Computed values

Formula & Space group & Method & Calculated least direct gap [eV] \\
\hline
TaCoTe$_{2}$ & P2$_{1}$/c & HSE & 0.08 \\
CoBeSi$_{2}$O$_{6}$ & Ibam & HSE & 5.14 \\